First-principles data

Task: estimate the r2SCAN+rVV10 result for a wurtzite AlN(0001) film sandwiched between Co-terminated CoSi₂(001) electrodes under short-circuit conditions (8 cation planes thick, fluorite-type CoSi2 strained to fit the film, abrupt single-domain model, at the interface that the polarization points toward) (remark: not checked against measurements; an electrode reconstructed).
Answer: distance from the film's outermost cations to the electrode's first plane 2.39 Å, buckling of the electrode's first plane 2.62 Å, Bader charge of the nearer half of the electrode -5.03 e/nm², mean Bader charge of the film's outermost N -2.37 e and greatest height of the film's N beyond its outermost cations -0.56 Å

Task: estimate the r2SCAN+rVV10 result for a T-phase (P4mm) PbTiO₃ (001) layer between two grounded Pt (001) contacts (17 cation planes thick, ending in PbO, at -2% biaxial strain, fcc Pt strained to fit the film, abrupt single-domain model, at the interface that the polarization points toward) (remark: not checked against measurements).
Answer: distance from the film's outermost cations to the electrode's first plane 2.70 Å, buckling of the electrode's first plane 0.12 Å, Bader charge of the nearer half of the electrode -2.42 e/nm², mean Bader charge of the film's outermost O -1.16 e and greatest height of the film's O beyond its outermost cations -0.61 Å